At the LDA level, Mn2SSe in C2/m, No. 12 (uniaxially strained by +0.8% along [001]) (remark: doubtful) shows a mean electron effective mass of 0.80 electron masses.
At the PBE+D3(BJ) level, NbMoS3Se in P3m1 (-1% uniaxial strain along [1-100]) shows a volume of 18 Å³ per atom.
At the Stillinger-Weber (force field) level, ZnHgS2 in P-4m2 (+0.75% uniaxial strain along [100]) shows an energy relative to the unstrained cell of 0.332 meV/atom and a uniaxial stress, positive in tension of 0.638 GPa.
At the PBE0 level, Ga6AsSb5 in Cm shows a calculated smallest direct gap of 1.095 eV.
At the PBE level, LuYO3 in R3c, No. 161 (uniaxially strained by -1.5% along [11-20]) shows a calculated smallest direct gap of 4.765 eV.
At the PBE level, PbCa2F6 in P-3m1, No. 164 shows a volume of 15 Å³ per atom.
At the PBEsol level, SnSiC2 in Pmm2, No. 25 shows a density of 4.814 g/cm³, a mean distance to the nearest neighbour of 1.839 Å, a lattice constant a of 2.610 Å, a lattice constant b of 3.079 Å, a lattice constant c of 7.333 Å and a mean distance from the Sn site to its 2 nearest neighbours of 2.356 Å.
At the HSE06 level, Al3YB2N6 in P3m1, No. 156 shows a calculated band gap of 3.4 eV.
According to PBEsol, Co3RuGeSi3 in R3, No. 146 (+1.5% equibiaxial strain in (0001)) has a strain normal to the (0001) plane of -1.230 %.
According to PBEsol, PbRbIClBr in Pmmm, No. 47 has a volume of 41 Å³ per atom.
According to MACE-MPA-0 (machine-learned potential), AgLi3 in Fm-3m, No. 225 has a bulk modulus of 21 GPa.
According to PBEsol, Si4Ge3Sn in Pm, No. 6 has a shortest distance from Sn to its first shell of neighbours of 2.527 Å and a longest distance from Sn to its first shell of neighbours of 2.618 Å.
According to PBE+D3(BJ), VMo3S4Se4 in P3m1, No. 156 ((0001)-plane biaxial strain: +1%, cell clamped out of plane) has a mean distance to the nearest neighbour of 2.437 Å, a shortest distance from Mo to its first shell of neighbours of 2.410 Å and a longest distance from Mo to its first shell of neighbours of 2.531 Å.
At the PBEsol+D3(BJ) level, As4SSe3I4 in Pm, No. 6 (with the lattice vectors of Sb4SSe3I4) shows a hole mass (harmonic mean over directions) of 1.411 m_e.
According to PBE, SnGeSe2 in Pmc2_1, No. 26 (remark: doubtful) has a mean electron effective mass of 0.25 electron masses.
At the PBE+D4 level, Al3N2As in Imm2, No. 44 shows a formation energy of -0.9 eV per atom.
According to MACE-MPA-0 (machine-learned potential), Cu3PTe4 in I-42m, No. 121 has an elastic constant C44 of 18.81 GPa, a Poisson's ratio (Hill average) of 0.349, a longitudinal speed of sound in a polycrystal of 3.471 km/s, a transverse speed of sound in a polycrystal of 1.670 km/s and an elastic Debye temperature of 188.1 K.
According to PET-OMat-S (machine-learned potential), CdZnS2 in R3m (remark: without LO-TO splitting) has a highest zone-center phonon frequency of 309 cm⁻¹.
At the MACE-MPA-0 (machine-learned potential) level, In4CuNi in I422, No. 97 shows a bulk modulus of 68 GPa.
At the PBE level, cotunnite-type calcium fluoride shows a lowest optical phonon at the zone centre (negative if imaginary) of 80.67 cm⁻¹.
According to RPBE, Li2MnF6 in P42/mnm (-0.8% biaxial strain in the (001) plane) has a net magnetic moment of 0.3 μB per atom.
At the PBEsol+D3 level, ZnMgO2 in R-3m, No. 166 (uniaxially strained by +1% along [0001]) shows an energy relative to the unstrained cell of 0.841 meV/atom and a uniaxial stress, positive in tension of 2.841 GPa.
At the PET-OMat-S (machine-learned potential) level, Al3GaIn2N6 in P3m1, No. 156 shows a volume of 13 Å³ per atom.
At the rev-vdW-DF2 level, GaSbTe3 in R3m shows a calculated band gap of 0.0 eV.
According to PBE+D3(BJ), BiSbGa2Te6 in Pm, No. 6 (uniaxially strained by -1.5% along [010]) has a density of states within about 0.2 eV of the Fermi level of 0.364 states/eV per atom, an energy relative to the unstrained cell of 1.141 meV/atom and a uniaxial stress, positive in tension of -0.859 GPa.
At the GFN1-xTB (tight binding) level, zinc-blende SiGe in F-43m, No. 216 ((001)-plane biaxial strain: +1%, cell clamped out of plane) shows an energy relative to the unstrained cell of 2.428 meV/atom and a mean in-plane stress, positive in tension of 1.617 GPa.
At the PBE level, In3Mg in I4/mmm, No. 139 shows a longitudinal speed of sound in a polycrystal of 2.803 km/s, a transverse speed of sound in a polycrystal of 1.126 km/s and an elastic Debye temperature of 129.1 K.
According to PBE, Mn12Lu2P7 in Pm, No. 6 has a lattice constant a of 9.222 Å, a lattice constant b of 3.575 Å, a lattice constant c of 9.228 Å and a β of the conventional cell of 119.6 °.
At the r2SCAN level, zinc telluride in P6_422, No. 181 (+1.5% equibiaxial strain in (0001)) shows a lowest optical phonon at the zone centre (negative if imaginary) of 52.29 cm⁻¹.
At the r2SCAN+D4 level, AlInS3 in Cm, No. 8 shows a hole mass (harmonic mean over directions) of 0.768 m_e.
At the HSE06@PBE level, Ga4P3As in Amm2, No. 38 (ε = +2.25% along [100], all other strain components zero) shows a calculated smallest direct gap of 1.944 eV.
At the PBEsol+U level, In2Cu3ScO6 in C2/m, No. 12 (ε = +1.5% along [010], all other strain components zero) shows a calculated smallest direct gap of 1.600 eV.